First-principles data

| Compound | Symmetry | System | Method | Remark | Result |
|---|---|---|---|---|---|
| SnVTe4 | P2/m | - | HSEsol | - | maximum site-projected spin moment 1.836 μ_B |
| MnCl2 | C2/m | -3.6% biaxial strain in the (001) plane | r2SCAN+rVV10 | - | maximum site-projected spin moment 4.424 μ_B |
| V3TiO6 | R3 | under biaxial strain of +1% in the (0001) plane | HSEsol | - | maximum site-projected spin moment 1.787 μ_B |
| RbLaMn4As4 | C2/m | - | WC | - | maximum site-projected spin moment 3.410 μ_B |
| Os2LiK2O6 | R-3 | - | DFT-LDA | - | maximum site-projected spin moment 0.349 μ_B |
| FeCr2InO4I4 | - | 2D sheet | DFT (PBEsol) | not the ground state | maximum site-projected spin moment 3.758 μ_B |
| Ti2NiMnO6 | R3 | applied [11-20]–[0001] shear of +2.25% | DFT (PBE) | - | maximum site-projected spin moment 4.224 μ_B; E(ε) − E(0) 1.011 meV atom⁻¹; tangential stress 1.354 GPa |
| Mn2Co2BaO8 | C2/m | - | DFT (r2SCAN) | - | maximum site-projected spin moment 2.870 μ_B |